DFT results

Task: estimate the DFT-HSE06 result for the N_O-S_O associate in ZnO (charge 0, spin 1/2, about Cs symmetry, nucleus: Zn with 3 O at 1.96 Å and 1 S at 2.29 Å, 5.22 Å from the atom with the most spin) (remark: the isotropic part lacks core polarization).
Answer: ⁶⁷Zn isotropic hyperfine interaction A_iso 3.79 MHz and axial hyperfine parameter b(⁶⁷Zn) (where A∥ = a + 2b) 1.39 MHz